First-principles data

Task: estimate the HISS result for oxygen vacancy in amorphous In–W–Zn–O (In:W:Zn = 3:1:2) (no. of sampled sites that can trap electrons: 24, Fermi level position: CBM) (remark: a learned potential made the glass; not checked against measurements; single trapped electrons weren't searched, and may be lower in hybrids).
Answer: percentage of sites favoring the 0 charge state energetically 92 %, percentage of sites favoring the +2 charge state energetically 4 % and percentage of sites favoring the +1 charge state energetically 4 %